{"compound": "hafnium silicate", "space_group": "I41/amd", "system": "La_Hf–V_O complex, Q = 0, S = 1/2, point group ~Cs", "method": "HSE06", "remark": "this charge is never the stable one", "total spin population on the Hf atoms [electrons]": 0.05, "total spin population on the La atoms [electrons]": 0.08, "total spin population on the O atoms [electrons]": 0.31, "total spin population on the Si atoms [electrons]": 0.56}